Calculated properties

r²SCAN predicts that an interstitial helium atom (He_{i}) in monoclinic ZrAs2O7 (P21) has a change of the cell's net moment with one He atom added of 0.00 μB. r²SCAN gives an interstitial helium atom (He_{i}) in trigonal Ba2Zr7O16 (P-31c) a change of the cell's net moment with one He atom added of 0.00 μB.